Q: What does transition-state theory on ωB97M-V//r²SCAN+rVV10 give for the reaction Hf(NMe2)4 → HfC8H24N4(H)* (in which the surface's O-H bond parts, with what it took from the surface in brackets; Hf(NMe2)4 = tetrakis(dimethylamido)hafnium) at a full inhibitor layer of (dimethylamino)trimethylsilane (bound by SiMe3(NMe2) + H* → SiC3H9* + C2H7N; 2.5 per nm²), less one molecule per cell, on a-HfO2 with a surface OH coverage of 6.7 per nm² (lateral cell area 1.19 nm², under 10 Pa of gas) (remark: not checked against measurements; from a constrained structure, not a true saddle; one patch of a glass that a learned potential made; with estimated vibrations)?
A: The base-10 logarithm of the unimolecular rate constant from the adsorbed state in s⁻¹ at 250 °C is 7.9.

Q: What does transition-state theory on HSE06-D3(BJ)//r²SCAN+rVV10 give for the reaction [CH3O3S]* + Hf(NMe2)4 → NMe2* + [CH3O3S]Hf(NMe2)3 (Hf(NMe2)4 = tetrakis(dimethylamido)hafnium) at a full inhibitor layer of methanesulfonic acid (bound by MeSO3H + NH2* → CH3SO3* + NH3; 3.4 per nm²), less one molecule per cell, on amorphous Si3N4 surface with 4.3 NH2 nm⁻² and 4.3 NH nm⁻² (lateral cell area 1.16 nm², under 10 Pa of gas) (remark: not checked against measurements; an unconfirmed saddle; its edge-sharing tetrahedra may be unusually reactive; one patch of a glass that a learned potential made; the slab has a lower form; with estimated vibrations)?
A: The base-10 logarithm of the unimolecular rate constant from the adsorbed state in s⁻¹ at 250 °C is -4.5.

Q: What does transition-state theory on HSE06-D3(BJ)//r²SCAN+rVV10 give for the reaction O-H* + Mo(MeCp)(CO)2(NO) → O-Mo(CO)2(NO)* + MeCpH (Mo(MeCp)(CO)2(NO) = dicarbonyl(methylcyclopentadienyl)(nitrosyl)molybdenum) at a full inhibitor layer of acetic acid (bound by AcOH + OH* → C2H3O2* + H2O; 5.4 per nm²), less one molecule per cell, on amorphous Al2O3 with 7.2 OH per nm² (1.11 nm² cell, gas at 10 Pa) (remark: not checked against measurements; a higher saddle may lie on the way; an unconfirmed saddle; one patch of a glass that a learned potential made; the reference layer relaxed to a lower form; the slab has a lower form; with estimated vibrations)?
A: The base-10 logarithm of the unimolecular rate constant from the adsorbed state in s⁻¹ at 250 °C is -17.2.

Q: What does transition-state theory on rev-vdW-DF2//r²SCAN+rVV10 give for the reaction O-H* + Ti(NMe2)4 → O-Ti(NMe2)3* + HNMe2 (Ti(NMe2)4 = tetrakis(dimethylamido)titanium) at a full inhibitor layer of acetic acid (bound by AcOH + OH* → C2H3O2* + H2O; 3.4 per nm²) on a-SiO2 with a surface OH coverage of 4.1 per nm² (lateral cell area 1.45 nm², under 10 Pa of gas) (remark: not checked against measurements; from a constrained structure, not a true saddle; one patch of a glass that a learned potential made; the slab has a lower form; with estimated vibrations)?
A: The base-10 logarithm of the unimolecular rate constant from the adsorbed state in s⁻¹ at 250 °C is -0.2.

Q: What does transition-state theory on rev-vdW-DF2//r²SCAN+rVV10 give for the reaction [C4H7O]* + HfCl4 → Cl* + [C4H7O]HfCl3* at a full inhibitor layer of butanoic acid (bound by nPrCOOH → C4H7O* + O* + ½ H2; 4.0 per nm²) on bare W(110) (1.48 nm² cell, gas at 10 Pa) (remark: not checked against measurements; with estimated vibrations)?
A: The base-10 logarithm of the unimolecular rate constant from the adsorbed state in s⁻¹ at 250 °C is 7.2.